DFT results

Within DFT-PBEsol, rhombohedral La2N (R-3m, rhombohedral) is found to have an Allen–Dynes logarithmic average frequency of 13.0 meV, a London magnetic penetration depth of the defect-free crystal of 69 nm, a superconducting coherence length in the clean limit of 247 nm, a superconducting gap variation over the Fermi surface of 109 % and a λ × mean-squared phonon energy of 225 meV².

Pt5AlP (P4/mmm) was studied in DFT-PBEsol, where its Allen–Dynes logarithmic average frequency equals 10.4 meV and its λ × mean-squared phonon energy equals 42 meV².

Li2PdAl (F-43m) was studied in DFT-PBEsol, where its Allen–Dynes logarithmic average frequency equals 18.3 meV, its London magnetic penetration depth of the defect-free crystal equals 31 nm, its superconducting coherence length in the clean limit equals 7688 nm and its λ × mean-squared phonon energy equals 264 meV².

CaPtP (P63/mmc) was studied in DFT-PBEsol, where its Allen–Dynes logarithmic average frequency equals 13.8 meV, its London magnetic penetration depth of the defect-free crystal equals 47 nm, its superconducting coherence length in the clean limit equals 207 nm, its superconducting gap variation over the Fermi surface equals 43 % and its λ × mean-squared phonon energy equals 207 meV².

rock-salt hafnium carbide was studied in DFT-PBEsol, where its Allen–Dynes logarithmic average frequency equals 38.5 meV and its λ × mean-squared phonon energy equals 490 meV².

hexagonal NaInPb6 (P-6m2, hexagonal) was studied in DFT-PBEsol, where its Allen–Dynes logarithmic average frequency equals 5.4 meV, its London magnetic penetration depth of the defect-free crystal equals 54 nm, its superconducting coherence length in the clean limit equals 127 nm, its superconducting gap variation over the Fermi surface equals 28 % and its λ × mean-squared phonon energy equals 42 meV².

Within DFT-PBEsol, orthorhombic La3Ge (Cmcm, orthorhombic) is found to have an Allen–Dynes logarithmic average frequency of 6.7 meV, a London magnetic penetration depth of the defect-free crystal of 99 nm, a superconducting coherence length in the clean limit of 27 nm, a superconducting gap variation over the Fermi surface of 23 % and a λ × mean-squared phonon energy of 77 meV².

Within DFT-PBEsol, Ag3Hg2GaO2 (P-3m1) is found to have an Allen–Dynes logarithmic average frequency of 9.8 meV and a λ × mean-squared phonon energy of 100 meV².

Within DFT-PBEsol, trigonal Sr2Cu2Ga (P-3m1, trigonal) is found to have an Allen–Dynes logarithmic average frequency of 9.2 meV and a λ × mean-squared phonon energy of 43 meV².

Within DFT-PBEsol, orthorhombic CaZn (Cmcm, orthorhombic) is found to have an Allen–Dynes logarithmic average frequency of 11.2 meV, a London magnetic penetration depth of the defect-free crystal of 47 nm, a superconducting coherence length in the clean limit of 2788 nm and a λ × mean-squared phonon energy of 73 meV².

Within DFT-PBEsol, cubic Os2TiAl (Fm-3m, cubic) is found to have an Allen–Dynes logarithmic average frequency of 18.1 meV and a λ × mean-squared phonon energy of 170 meV².

MgTa3C4 (Pm-3m) was studied in DFT-PBEsol, where its Allen–Dynes logarithmic average frequency equals 29.5 meV, its London magnetic penetration depth of the defect-free crystal equals 48 nm, its superconducting coherence length in the clean limit equals 127 nm, its superconducting gap variation over the Fermi surface equals 69 % and its λ × mean-squared phonon energy equals 1326 meV².